First-principles data

| Compound | Case | Theory | Remark | Result |
|---|---|---|---|---|
| an O dangling bond (backed by two Hf) near the interface of amorphous HfO2 on monolayer MoS2 | 1.4 Å into the amorphous HfO2 from interface 2, total charge 0, reaction: O-H + H′2 → O-H′ + HH′ | HISS | one path at one site in one model; not checked against measurements | energy of the reaction's starting structure, taking the isolated uncharged passivated site plus H₂ in vacuum as zero 0.26 eV; relative energy of the transition structure (zero: neutral passivated defect alone + gaseous H₂) 1.67 eV; final-state energy EFS measured from the neutral passivated site and gas-phase H₂ at infinite separation 0.24 eV |
| N-Ga2Al dangling bond near the polar Al₀.₂₅Ga₀.₇₅N/Si₃N₄ interfaces | 0.8 Å into the Al0.25Ga0.75N from interface 2, the N face, (000-1), of Al0.25Ga0.75N against Si3N4, total charge 0, reaction: N-H + H′2 → N-H′ + HH′ | RPBE | one path at one site in one model; not checked against measurements | energy of the reaction's starting structure, taking the isolated uncharged passivated site plus H₂ in vacuum as zero 0.51 eV; final-state energy EFS measured from the neutral passivated site and gas-phase H₂ at infinite separation 0.51 eV |
| N-Ga2Al dangling bond near the polar Al₀.₂₅Ga₀.₇₅N/SiO₂ interfaces | 0.8 Å into the Al0.25Ga0.75N from interface 2, the N face, (000-1), of Al0.25Ga0.75N against SiO2, total charge 0, reaction: N-H + H′2 → N-H′ + HH′ | HISS | one path at one site in one model; not checked against measurements | energy of the reaction's starting structure, taking the isolated uncharged passivated site plus H₂ in vacuum as zero 0.00 eV; relative energy of the transition structure (zero: neutral passivated defect alone + gaseous H₂) 2.37 eV; final-state energy EFS measured from the neutral passivated site and gas-phase H₂ at infinite separation 0.00 eV |
| Si dangling bond backed by two O and one Si near the SiO₂/Si(111) interface | 1.4 Å into the amorphous SiO2 from interface 1, total charge 0, reaction: Si-H + H′2 → Si-H′ + HH′ | DFT-r2SCAN | one path at one site in one model; the same calculation in HSE06 missed its lab check | energy of the reaction's starting structure, taking the isolated uncharged passivated site plus H₂ in vacuum as zero 0.14 eV; relative energy of the transition structure (zero: neutral passivated defect alone + gaseous H₂) 2.17 eV; final-state energy EFS measured from the neutral passivated site and gas-phase H₂ at infinite separation 0.14 eV |